Simulation summary

compound & space group & case & functional & remark & result \\
\hline
4H-silicon carbide & - & V$_\text{Si}$–C$_\text{Si}$ complex, on a hexagonal Si lattice site and a quasi-cubic Si lattice site, respectively, total spin moment 3 μB in the -1 charge state and 2 μB in the -2 charge state & HISS & the spin is unsure & mass-weighted structural difference ΔQ = (Σ m$_{i}$ ΔR_i²)^½ between charge states -1 and -2 0.75 amu^½ Å; peak atomic displacement for the -1/-2 charge-state pair 0.06 Å \\
otherwise clean Si(001)-2×1 & - & reaction F* + H* → HF(g) (recombinative desorption) at facing atoms of two dimer rows (Si-F and Si-H), 2.36 nm² cell & RPBE//r2SCAN+rVV10 & not checked against measurements; a state with two lone dangling bonds may have a lower, spin-polarized form & energy change of reaction, final state = separated products 2.14 eV; E$_{rxn}$, adsorbed final state, no desorption 2.02 eV; product desorption energy 0.13 eV \\
beta-Ga2O3 & C2/m & Re on Ga's site, on the Ga site with 6 O neighbours at a mean 2.00 Å, net spin 1 μB at charge +3 and 2 μB at charge +2 & HISS & the carrier changes its orbital on the way; from an extrapolated curve; such barriers missed their lab check, and real ones can be far lower & classical barrier for electron capture at charge state +3 (configuration-coordinate diagram) 1.84 eV \\
interfacial Ge dangling bond (O₂Ge back-bonds) at the Ge(001)/GeO$_{2}$ interface, structural model 2 & - & 1.1 Å into the amorphous GeO2 from interface 1, total charge 0, reaction: Ge-H → bare Ge + H on a nearby anion & r2SCAN + harmonic transition-state theory & one path at one site in one model; only H's modes are counted; no tunnelling; not checked against measurements & ratio of forward rate constants for H and D, k$_{f}$(H)/k$_{f}$(D), at 125 °C 2.3; ratio of forward rate constants for H and D, k$_{f}$(H)/k$_{f}$(D), at 400 °C 1.8 \\
monoclinic hafnium oxide & - & substitutional Tc impurity at the Hf site, charge -2, spin 1/2, about C1 symmetry, nucleus: Hf with 7 O at 2.00 to 2.25 Å, 3.28 Å from the atom with the most spin & DD-PBE0 on HSE06 geometries & - & local spin population from Voronoi analysis 0.000 electrons \\
w-Al$_{0.67}$Sc$_{0.33}$N(0001) capacitor (Ni(111) electrodes, shorted, V = 0) & - & d = 8 cation planes, chain-ordered alloy, fcc Ni electrode strained to the film, abrupt interfaces, one domain, interface at the tip of the polarization & r2SCAN+rVV10 & not checked against measurements & areal density of N(film)–Ni(electrode) contacts 1.2 per nm²; length of the shortest contact between nitrogen in the film and nickel in the electrode 2.31 Å; mean interfacial bond length between film N and electrode Ni 2.31 Å; areal density of Al(film)–Ni(electrode) contacts 16.9 per nm²; length of the shortest contact between aluminum in the film and nickel in the electrode 2.47 Å; mean interfacial bond length between film Al and electrode Ni 2.65 Å \\
non-crystalline In–Ga–Zn oxide with [In]:[Ga]:[Zn] = 2:3:1 & - & O atom (bonded to 2 In and 1 Ga; 2.85 Å from the defect) at an O vacancy (charge +2; the missing O was bonded to 2 In, 1 Ga and 1 Zn; nearest metals In at 2.3 Å, Zn at 2.3 Å, In at 2.9 Å, Ga at 2.9 Å and Ga at 3.4 Å) & HSE06 on r2SCAN geometries & such values missed their lab check; a learned potential made the glass & C_Q (e²qQ/h) of ¹⁷O 5.34 MHz \\
the reaction Ru(EtCp)(dmpd)* + H* → Ru(dmpd)* + EtCpH* on Ru(10-11) & - & EtCpH: 1-ethylcyclopentadiene, dmpd: 2,4-dimethylpentadienyl & optB88-vdW//rev-vdW-DF2 & the same calculation in rev-vdW-DF2 missed its lab check; the path may rise further; only an estimate, as no saddle converged & activation barrier from reactants adsorbed at infinite separation 1.38 eV \\